First-principles data

HSE06 gives a Ge-on-Al substitution neighboring H at an interstitial site in corundum (alumina) (charge +1, spin 1/2, about C1 symmetry, nucleus: O with 3 Al at 1.87 to 1.94 Å and 1 Ge at 2.14 Å, 2.14 Å from the atom with the most spin) (remark: this charge is never the stable one) a smallest-magnitude principal value of the ¹⁷O hyperfine tensor of -63.3 MHz, a ¹⁷O A-tensor eigenvalue of intermediate magnitude of -63.4 MHz, a largest-magnitude principal value of the ¹⁷O hyperfine tensor of -104 MHz and an A$_{iso}$^core(¹⁷O) of 10.1 MHz. r2SCAN-D4//ωB97X-D3(BJ) predicts that gaseous MnI(CO)4 (name: tetracarbonyliodomanganese) (remark: not checked against measurements; probably a little low, as the bonds to iodine come out too short) has a vertical electron affinity of 2.34 eV and an anion vertical detachment energy of 2.83 eV. B2GP-PLYP-D3(BJ)//ωB97X-D3(BJ) gives electron ionization of gaseous W(CO)$_{2}$(PH$_{3}$) with neutral loss of W(CO)$_{2}$ to leave PH$_{3}$⁺ and 2 free electrons (remark: not checked against measurements) a minimum energy thermochemically required for the reaction at 0 K of 12.00 eV. r2SCAN + a Boltzmann size-effect model predicts that hexagonal close-packed lead (Fuchs–Sondheimer p = 0, no grain-boundary scattering, averaged over orientations) (remark: the phonons aren't converged; the lattice has imaginary phonons at 295 K in one or more functionals) has a 295 K resistivity of a 5 nm-thick film of 35.7 uOhm cm, a 295 K resistivity of a 10 nm-thick film of 31.0 uOhm cm, a 295 K resistivity of a 20 nm-thick film of 28.7 uOhm cm and a 295 K resistivity of a 50 nm-thick film of 27.4 uOhm cm.